Q: What does GW (G0W0@PBE) give for tetragonal ordered Ba₀.₅Ca₀.₅HfO₃ (space group P4/mmm)?
A: The theoretical direct band gap is 5.336 eV.

Q: What does PBEsol give for trigonal AlGaNAs (space group P3m1) (-2% isotropic strain within the (0001) plane)?
A: The average volume per atom is 15.6 Å³ per atom.

Q: What does PBE give for hexagonal Ti₂Zr₃Si₃ (space group P6₃/mcm)?
A: The theoretical band gap E_g is 0.00 eV.

Q: What does GLLB-SC give for SiWO5 (space group Pm) (+1.5% biaxial strain in the (001) plane, other dimensions held) (remark: doubtful)?
A: The hole effective mass (harmonic mean over directions) is 4.902 mₑ.